Task: estimate the RPBE//rev-vdW-DF2 result for the reaction CH3OH* → CH3O* + H* on Ru(0001) precovered with 2.9 CH2CHCH2 per nm² (1.02 nm² cell) (remark: not checked against measurements).
Answer: energy of reaction with all species adsorbed separately -0.11 eV

Q: What does hybrid DFT (HSE06) give for In on Hf's site near the interface of amorphous HfO2 on amorphous In2O3 (2.2 Å into the amorphous HfO2 from interface 1, at a site bonded to 6 O) (remark: one site in one model; involves a charge at which the stack's own anions bond to each other; this method missed its lab check; includes rebonding)?
A: The configuration-coordinate difference ΔQ between the +1 and -1 charge states is 12.5 amu^½ Å.

Q: What does HSE06 (relaxed in HSE06) give for Cl on O's site in amorphous In-Ga oxide (In:Ga = 1:1) (mean over sites) (remark: a learned potential made the glass; not checked against measurements; the sites that gave a value needn't be typical)?
A: The Fermi level, counted upwards from the conduction band minimum, at which the ion takes two electrons and parts into a neutral O vacancy and a distant ion (charge +1) is 0.63 eV.

Task: estimate the hybrid DFT (HSE06) result for the La–La complex (LaAl–LaAl) in alpha-alumina [R-3c] (charge -1, spin 1/2, about C1 symmetry, nucleus: O with 3 Al at 1.79 to 1.98 Å and 1 La at 2.20 Å, 2.2 Å from the atom with the most spin).
Answer: atomic p spin population ρ_p (PAW sphere) 0.024 electrons

Q: What does DD-r2SCAN give for the H–Ge complex (H_i–Ge_Si) in beta-silicon nitride (total magnetic moment 1 μB for q = 0 and 0 μB for q = -1) (remark: it has rearranged away from the named sites; one charge is never the lowest (negative U); such barriers missed their lab check, and real ones can be far lower)?
A: The classical electron capture barrier at charge 0 from the configuration coordinate diagram is 1.49 eV, the electron capture barrier from Marcus theory (initial charge state 0) is 1.70 eV and the Marcus hole-capture barrier, q = -1 is 0.74 eV.

Q: What does ωB97M-V//ωB97X-D3(BJ) give for the gas-phase dissociation Zn(SMe)⁺ → Zn + SMe⁺ (rearranged) (remark: not checked against measurements)?
A: The reaction energy for dissociation at 0 K is 1.00 eV.

Task: estimate the rev-vdW-DF2//r2SCAN+rVV10 result for the reaction Al(OH)* + 2 F* → Al vacancy + AlF2(OH)(g) at a top Al atom (originally bonded to 5 F) on 5-coordinate surface site on α-AlF3(01-12) (lateral cell area of 1.92 nm²) (remark: not checked against measurements).
Answer: desorption energy (E_des) of the etch product 5.16 eV

Q: What does DFT (r2SCAN) give for an O atom (neighbours Ga at 1.83 Å (which has 4 O), In at 2.18 Å (6 O), In at 2.21 Å (6 O); 3.71 Å from the defect) at an O vacancy with one H 2.3 Å away (charge -1; as H on metal; the missing O was bonded to 1 In and 2 Ga; the metals nearest to the vacant site are Ga at 1.5 Å, Zn at 1.6 Å, Zn at 2.3 Å, Ga at 2.5 Å and Ga at 3.0 Å) in amorphous InGaZnO4 (remark: such values missed their lab check; a learned potential made the glass; metals trap two of the electrons, and in HSE06 such forms are almost never as stable as charge +1)?
A: The ¹⁷O quadrupole coupling constant (C_Q) is 4.79 MHz and the EFG asymmetry parameter η is 0.39.

Task: estimate the r2SCAN+rVV10//rev-vdW-DF2 result for the reaction 2 MoF6(g) + 4 (CH3)2NNH2(g) → Mo2N(s) + 4 CH3NCH2(g) + 3/2 N2(g) + 12 HF(g) (remark: this method missed its lab check, putting depositions too far uphill).
Answer: ΔE_rxn (electronic) 4.90 eV, thermodynamic driving force as ΔG of reaction at 200 °C, each gas at 1 bar -4.08 eV, thermodynamic driving force as ΔG of reaction at 300 °C, each gas at 1 bar -5.76 eV and thermodynamic driving force as ΔG of reaction at 400 °C, each gas at 1 bar -7.46 eV

Q: What does DFT (r2SCAN) give for Au in an interstitial position (Au_i) in tetragonal Ta4N3 [I4/mmm] (vacancy-ordered B1 superstructure)?
A: The partial charge on gold from Bader analysis is -1.26 e, the local magnetic moment on Au is 0 μ_B, the V_rel is 18.9 Å^3, the shortest gold-tantalum distance is 2.44 angstrom and the shortest gold-nitrogen distance is 3.07 angstrom.

Task: estimate the RPBE//rev-vdW-DF2 result for the reaction OH* → H* + O* on Si-terminated IrSi(011) (axes b < a < c) precovered with 15.3 Si per nm² (simulation cell of 1.57 nm² in the surface plane) (remark: not checked against measurements; the surface itself rearranges; the layer is metastable).
Answer: energy of reaction with all species adsorbed separately -0.67 eV

Task: estimate the optB86b-vdW on r2SCAN geometries result for Sc diffusion by exchange with a vacancy in hexagonal tungsten carbide [P-6m2] (substitutional on the W site, paired with a W vacancy, chemical potentials limited by the elemental phases or spontaneous vacancy formation, competing compounds neglected) (remark: the same calculation in r2SCAN missed its lab check; may not be converged with the cell's size; diffusion in real samples may be far faster).
Answer: diffusion activation energy at the equilibrium vacancy concentration under W-rich conditions 9.74 eV and diffusion activation energy at the equilibrium vacancy concentration under C-rich conditions 9.25 eV

Q: What does DFT (r2SCAN) give for interstitial Zn in amorphous Ru37Ta37N26 (starting positions at the largest voids, after relaxation, mean over sites) (remark: a learned potential made the glass)?
A: The QTAIM charge of Zn at the saddle point of the hop with the smallest migration barrier is 0.44 e, the Bader atomic volume of Zn at the saddle point of the lowest-barrier jump is 11.8 Å^3, the m_Zn at the transition state (TS) of the lowest-barrier hop is 0 μ_B and the d_NN(Zn) at the saddle point of the lowest-barrier hop is 2.04 angstrom.

Q: What does rev-vdW-DF2 with HSE06 band edges give for a Pt-for-Al substitution (PtAl) in monoclinic ordered In0.125Al0.875N [Cm] (atomically ordered alloy, substitution at the 2a Wyckoff site, 4 neighbouring N atoms, average site–N distance 1.91 Å, atoms exchanged with the pure elements) (remark: not checked against measurements)?
A: The defect formation energy E^f for a mid-gap Fermi level is 7.43 eV and the favored charge state for the Fermi level at the gap center is 0.00 e.

Q: What does DFT (PBEsol) give for the band of the symmetric Mo-C stretch of C bonded to Mo and O (mixed with the skeletal bend at C bonded to Mo and O; one mode per cell) at the reacting site after the step Mo(CO)6 → Mo(CO)5* + CO* on bare Cu(111) (0.9 nm² cell) (remark: the product may have lower forms)?
A: The average length of the stretching bonds is 2.004 angstrom.

Task: estimate the result of a mean-field microkinetic model on rev-vdW-DF2 (worse than guessing on published processes) for thermal ALD of ZrAl3 on Al-terminated D023-ZrAl3(110) from ZrBr4, then Al(CH3CH(CH2)CH3)3 (doses: 10 Pa for 2 s then 100 Pa for 10 s, with 5 s purges) (remark: this model missed its lab check; the cycles deposit an excess of the co-reactant's metal; the co-reactant alone keeps depositing its own metal).
Answer: net per-cycle Al growth at 100 °C 17 atoms/nm² and net per-cycle Zr growth at 100 °C 0.13 atoms/nm²

Task: estimate the LC-ωPBE-D3(BJ)/SMD//B3LYP-D4 result for the wet-etch step in which OH⁻(aq) cleaves the Si-Si bond of SiH3-SiH3 (cluster model of Si) (1 M etchant, no further explicit water, associative path) (remark: this method missed its lab check; with so few waters the separated reactants lie too high, so the etchant seems too reactive).
Answer: Gibbs free energy of the reactant complex relative to the separated reactants at 25 °C 16.0 kJ/mol, Gibbs energy change from the separated reactants to the first intermediate (adduct) at 25 °C -6.9 kJ/mol, ΔG(separated reactants → Int2) at 25 °C, with the bond cleaved and a new substituent on the central atom -14.9 kJ/mol, ΔG‡ for H transfer via TS3 measured from the separated reactants at 25 °C -9.5 kJ/mol and free energy of the product complex with respect to the isolated reactants at 25 °C -87.1 kJ/mol

Q: What does rev-vdW-DF2 give for the transition state for diffusion of H into the Si-terminated Mo3Si(110) surface (the most weakly bound atom of an adsorbed layer of 10.3 H atoms/nm² (7 per cell), with the others left on the surface, between its most stable site up to 2.15 Å deep and that 2.15 to 4.3 Å deep)?
A: The largest atomic displacement in the host lattice caused by all the cell's hydrogen atoms together is 0.22 angstrom and the host-lattice strain energy per cell due to all H atoms is 0.98 eV.

Task: estimate the HISS result for N substituting for the Ge atom at a dangling-bond site (three Ge back bonds) near the GeO2/Ge(001) interface (at a depth of 0.8 Å in the Ge from interface 1) (remark: one site in one model; shallow levels aren't counted).
Answer: equilibrium charge state for any Fermi level position in the Ge gap 0.00 e

Q: What does HISS + one-dimensional multiphonon theory with HSE06 coupling give for a Hg-for-Mg substitution (HgMg) in periclase (magnesium oxide) (total magnetic moment 1 μB for q = -1 and 0 μB for q = -2) (remark: such values missed their lab check badly, and real capture can be far faster)?
A: The σ_n (direct multiphonon, 300 K, q = -1) is 1.8e-15 cm².

Task: estimate the HISS result for a Re-for-Al substitution (ReAl) in w-aluminum nitride (total magnetic moment 1 μB for q = +1 and 0 μB for q = 0) (remark: such values missed their lab check).
Answer: vertical emission energy for recombination of a conduction band electron with the defect in charge state +1 2.17 eV, vertical photoionization energy for electron emission from charge state 0 3.71 eV, E_em^vert (h⁺ capture, initial q = 0) 2.91 eV and vertical photoionization energy for hole emission from charge state +1 4.45 eV

Task: estimate the transition-state theory on r2SCAN+rVV10 result for the etch step (*Si)2(*SiF)SiF + NF3(g) → (*Si)(*SiF)SiF2 + *Si(NF2) (NF3 breaking the Si-Si back bond) on (2×1)-reconstructed Si(100) surface with each dimer atom capped by a single F (periodic slab with a lateral area of 1.18 nm²) (remark: this method missed its lab check on barriers; a lower path may exist; other bonds change too).
Answer: log10 of the reaction rate per free site in s⁻¹ from the gas phase at 1 Torr and 25 °C -1.9, log10 of the reaction rate per free site in s⁻¹ from the gas phase at 1 Torr and 250 °C 0.0, log10 of the reaction rate per free site in s⁻¹ from the gas phase at 1 Torr and 600 °C 1.2, log base 10 of the per-second reaction rate constant of the adsorbed species at 25 °C 4.6, log base 10 of the per-second reaction rate constant of the adsorbed species at 250 °C 8.1 and log base 10 of the per-second reaction rate constant of the adsorbed species at 600 °C 9.9

Q: What does DFT (PBEsol) give for Na segregated at the Σ5 (310)[001] symmetric tilt grain boundary in bcc Mo (one solute per 0.78 nm² of boundary area) (remark: the same calculation in r2SCAN missed its lab check)?
A: The ΔE_seg for the most stable segregation site, bulk Mo substitutional reference (negative = attractive) is -0.58 eV.

Q: What does r2SCAN+rVV10 give for the short-circuited IrAl(001)/wz-Al0.67Sc0.33N(0001)/IrAl(001) heterostructure with each electrode terminated by its Ir plane (8 cation planes thick, ordered alloy with zigzag chains of the rarer cation, CsCl-type IrAl strained to fit the film, abrupt single-domain model, polarized from bottom to top, with one N moved from the film's outermost layer into the electrode at the top interface, one per 83 Å², neutral cell) (remark: not checked against measurements; the electrode is strained by up to 5.7%)?
A: The E(N moved into electrode) − E(N on its original site) is 4.16 eV, the defect-induced change in total Bader electron population of the bottom electrode's host atoms is -0.06, the number of electrons accepted from the defect by the atoms of the top electrode itself, from Bader charge analysis is -0.53, the Bader atomic charge of the relocated N is -2.00 e and the penetration of the moved N beyond the electrode's first metal layer is 1.39 angstrom.